DFT results

Calculations on the Mg_Al-Mg_Al associate in corundum (Al₂O₃) (in its lowest form at each charge) with DD-r2SCAN (remark: not checked against measurements) yield a relaxation volume ΔV_rel of the -1 charge state, Fermi energy at the valence band edge of 9.7 Å³ and a ΔV_rel (q = -1, E_F = E_C) of 1.7 Å³. Calculations on the Mg_Hf-Ta_Hf associate in ordered Hf₀.₅Zr₀.₅O₂ (space group Pc) (an ordered alloy, in its lowest form at each charge) with DD-r2SCAN (remark: not checked against measurements) yield a relaxation volume ΔV_rel of the -1 charge state, Fermi energy at the valence band edge of -1.8 Å³, a ΔV_rel (q = -1, E_F = E_C) of -4.0 Å³, a strain derivative of the defect formation energy, dE_f/dε, for biaxial tension in the (001) plane, q = -1, E_F at the VBM of 55 meV/% and a strain coefficient of the formation energy for uniaxial stress along [100], tension positive, charge state q = -1, E_F = VBM of 29 meV/%.